DFT results

Within DD-RSH-CAM, BeTe (space group F-43m) (+4.5% shear strain between [110] and [001]) is found to have a calculated smallest direct gap of 4.167 eV. When unstrained BeTe (F-43m) is measured, the smallest direct gap is 4.1 eV (298 K).